aqueous binding of HPO4²⁻ to [Ge(H2O)4]²⁺ yielding [Ge(H2PO4)(OH)(H2O)] + 2 H2O, ligand, in any protonation state: phosphate by ωB97M-V/C-PCM//B3LYP-D4 with no outer waters (remark: the same calculation in ωB97M-V/SMD missed its lab check) → log10 of the association constant at 25 °C 46.6
β-Ga2O3 (space group C2/m), Cl on O's site next to N on O's site, charge +1, spin 1/2, on the O site with 3 Ga at a mean 1.91 Å and the O site with 3 Ga at a mean 1.87 Å, about C1 symmetry, nucleus: Ga with 3 O at 1.83 to 1.86 Å and 1 N at 1.90 Å, 1.9 Å from the atom with the most spin by r²SCAN on HSE06 geometries (remark: the isotropic part lacks core polarization; in a test radical the isotropic part was over 25% off the all-electron value) → isotropic hyperfine parameter a(⁶⁹Ga) -126 MHz, anisotropic part (A∥ − a_iso)/2 of the ⁶⁹Ga hyperfine interaction 2.94 MHz
gaseous SbH(NHMe)2, name: hydridobis(methylamido)antimony by G0W0@ωB97X-D3(BJ)//ωB97X-D3(BJ) (remark: not checked against measurements) → ionisation energy of occupied level 14, counted from the highest, degenerate levels grouped 26.7 eV
amorphous InGaZnO_x (In/Ga/Zn molar ratio 1/2/1), O atom (bonded to 3 Ga at 1.83 to 2.03 Å), defect-free, quenched sample 8 by HSE06 on r²SCAN geometries (remark: such values missed their lab check; a learned potential made the glass) → ¹⁷O NMR quadrupolar coupling parameter C_Q 6.02 MHz
the reaction CH3OH* → CH3O* + H* on Mo(321) precovered with 1.2 PhEt per nm², 1.67 nm² cell, PhEt: ethylbenzene by harmonic transition-state theory on rev-vdW-DF2 (remark: this method missed its lab check on clean surfaces' barriers; any barrier to entering the layer is left out) → log10(s_r) at 300 °C, with s_r the reactive sticking coefficient without blocking by the layer 0.0
unpassivated clean GaSb(110) surface, reaction GaCl3(g) → GaCl2* + Cl* (dissociative adsorption; GaCl2 goes to the Sb atom and Cl to the Ga atom) at two bonded surface atoms (bare Ga and bare Sb), 1.58 nm² cell by transition-state theory on rev-vdW-DF2//r²SCAN+rVV10 (remark: r2SCAN+rVV10 missed its lab check on barriers) → base-10 logarithm of the rate constant (s⁻¹) at 400 °C, with the adsorbed state as the initial state 7.0, base-10 logarithm of the rate constant (s⁻¹) at 550 °C, with the adsorbed state as the initial state 8.1, base-10 logarithm of the rate constant (s⁻¹) at 700 °C, with the adsorbed state as the initial state 8.8
AlH(CH3)2* → AlH(CH3)* + CH3* on Cl-precovered (5.9 nm⁻²) Al/Rh-terminated RhAl(110), 1.01 nm² cell by optB88-vdW//rev-vdW-DF2 (remark: the same calculation in rev-vdW-DF2 missed its lab check on clean surfaces' barriers; the layer rearranges into a higher form than its reference, and a lower one may exist; no saddle, and the path may rise further) → maximum energy along the proposed path relative to the separately adsorbed products 0.44 eV, highest energy on the proposed pathway, relative to the vapour-phase reactant -1.75 eV
amorphous InGaZnO_x (In/Ga/Zn molar ratio 2/3/1), O atom (neighbours Zn at 1.98 Å (which has 4 O), Ga at 2.04 Å (5 O), In at 2.12 Å (5 O), In at 2.25 Å (6 O); 5.03 Å from the defect) at an O vacancy holding one H (charge 0; as H on metal; the missing O was bonded to 1 In and 2 Ga; nearest metals Ga at 1.7 Å, In at 2.2 Å, Ga at 2.4 Å, Ga at 3.4 Å and Ga at 3.8 Å) by r²SCAN (remark: not checked against measurements; a learned potential made the glass; this form is never the stable one in HSE06) → ¹⁷O isotropic hyperfine coupling constant -73.0 MHz, smallest-magnitude principal value of the ¹⁷O hyperfine tensor -59.0 MHz, ¹⁷O hyperfine coupling A_yy (intermediate-magnitude principal value) -59.0 MHz, largest-magnitude principal value of the ¹⁷O hyperfine tensor -101 MHz
HfO2 (polar orthorhombic, No. 29) doped with La on 3.12% of cation sites and H on 1.56% of anion sites, stress-free, one quasi-random Hf31LaO63H cell, lowest unconstrained path found for polarization reversal in 32 formula units by GGA-PBEsol (remark: not checked against measurements) → ΔE_sw (switching barrier) 59.1 meV per formula unit
substitutionally Ge-doped Zn2SnO4 (P4122) (12.5% of Sn sites, 1.5×10²¹ cm⁻³), periodic array of neutral dopants, at the undoped r2SCAN lattice, no spin-orbit coupling by TASK on r²SCAN geometries (remark: not checked against measurements) → doped-to-undoped conduction band velocity ratio at the filling level for one electron per dopant, corrected for supercell band folding 1.01, conduction-band spectral weight after unfolding, at the energy one electron per impurity atom would reach 99 %, Ge-derived fraction of the conduction band (CB) at the nominal Fermi level for one electron per impurity 2.1 %, site-projected conduction-band weight (replaced atom, before doping, at the level reached with one electron per dopant) 3.1 %
a single Mn adatom on Al(100) by GGA-PBEsol (remark: the same calculation in r2SCAN+rVV10 missed its lab check on metal adatoms) → energy of adsorption from the free atom (negative for stable adsorption) -3.345 eV
acid hydrolysis reaction of Si(OH)3-OAl(OH)2(H2O) with H3O⁺ (aqueous Si–O cleavage, Al silicate cluster model), 3 further explicit waters, etchant at 1 mol/L, associative path by LC-ωPBE-D3(BJ)/SMD//B3LYP-D4 (remark: this method missed its lab check; the metal has fewer neighbors than in many solids, so may react far more easily than its film; the metal may hold too few waters; forms with a further bridge, which can be much lower, were left out) → maximum Gibbs energy rise from the reactants or any minimum to a later transition state at 25 °C 68.5 kJ mol⁻¹, log10 of the Eyring rate constant per bond (s⁻¹) at 25 °C and 1 M etchant 0.8
surface reaction SiH2I2* → SiH2I* + I* over CoSi(100) (Co/Si termination) at an acac coverage of 2.6 per nm², 1.56 nm² cell, acac: acetylacetonate by rev-vdW-DF2 (remark: this method missed its lab check on clean surfaces' barriers; the layer rearranges into a higher form than its reference, and a lower one may exist) → E_a,rev (from separately adsorbed products) 0.26 eV
the reaction Ni(iPr-dad)2* → Ni(iPr-dad)* + iPr-dad* on Ni/Si-terminated NiSi(111) precovered with 2.6 Si per nm², 1.54 nm² cell, iPr-dad: 1,4-diisopropyl-1,4-diazabutadiene by RPBE//rev-vdW-DF2 (remark: the saddle has no imaginary mode on a rigid slab; the surface itself rearranges; DFT didn't follow the whole path) → transition-state energy referenced to the vapour-phase reactant 1.28 eV
IGZO (space group P2/m), Zn-Li pair (ZnGa–LiZn), Ga and Zn ordered in rows, charge +1, spin 3/2, about C1 symmetry, nucleus: Zn with 4 O at 1.94 to 1.98 Å, 6.26 Å from the atom with the most spin by r²SCAN on HSE06 geometries → ⁶⁷Zn electric quadrupole coupling e²qQ/h -7.09 MHz, integrated spin magnetization in the atom's Voronoi volume 0.037 electrons
isolated Fe adatom on fully H-terminated diamond(111), one H per top C atom by r²SCAN+rVV10 (remark: this method missed its lab check on metal adatoms) → energy of adsorption from the free atom (negative for stable adsorption) -0.297 eV